Simulation summary

Task: estimate the ωB97M-V//r²SCAN+rVV10 result for Mo(CO)6 adsorbed on a full inhibitor layer of butyl(dimethylamino)dimethylsilane (bound by SiMe2(nBu)(NMe2) + H* → SiC6H15* + C2H7N; 2.1 per nm²) on a-SiO2 slab with 4.1 surface OH per nm² (1.45 nm² cell) (remark: not checked against measurements; one patch of a glass that a learned potential made; the slab has a lower form).
Answer: ΔE_ads for the molecularly adsorbed state (negative = stable) -0.49 eV

Task: estimate the optB88-vdW//r²SCAN+rVV10 result for tetrakis(dimethylamido)hafnium adsorbed on a full inhibitor layer of butylamine (bound by BuNH2 → C4H10N* + ½ H2; 6.1 per nm²), less one molecule per cell, on clean (110) surface of tungsten (1.48 nm² cell) (remark: not checked against measurements).
Answer: ΔE_ads for the molecularly adsorbed state (negative = stable) -0.83 eV

Task: estimate the rev-vdW-DF2//r²SCAN+rVV10 result for methoxo(methyl)bis(methylcyclopentadienyl)hafnium adsorbed on a full inhibitor layer of butanethiol (bound by BuSH → C4H9S* + ½ H2; 5.7 per nm²) on clean (0001) surface of ruthenium (1.57 nm² cell) (remark: not checked against measurements).
Answer: ΔE_ads for the molecularly adsorbed state (negative = stable) -0.53 eV

Q: What does optB88-vdW//r²SCAN+rVV10 give for methoxo(methyl)bis(methylcyclopentadienyl)hafnium adsorbed on a full inhibitor layer of acetic acid (bound by AcOH + NH2* → C2H3O2* + NH3; 4.3 per nm²) on a-Si3N4 with an areal density of 4.3 per nm² for NH2 and 4.3 per nm² for NH (1.16 nm² cell) (remark: not checked against measurements; one patch of a glass that a learned potential made; the slab has a lower form)?
A: The ΔE_ads for the molecularly adsorbed state (negative = stable) is -1.11 eV.